Computed values

Tl3Cu5O4 (space group C2); MACE-MPA-0 (machine-learned potential) (remark: without LO-TO splitting); highest zone-center phonon frequency: 631 cm-1